DFT results

Formula, System, Theory, Remark, Kinetic energy retained by the reflected helium [eV], Ratio of outgoing to incoming kinetic energy for scattered helium [%], Angle of reflection θr of He relative to the normal [°], Angle between the incoming and outgoing velocity vectors of the reflected helium [°]
clean (100) surface of tungsten, "one impact of a neutral 8 eV He atom, incident along the normal, on a line that passes 0.70 Å from W at the top and 1.64 Å from W 1.5 Å below the top, slab at 0 K", r2SCAN molecular dynamics, "not checked against measurements; one trajectory, not a mean", 7.66, 95.7, 60, 120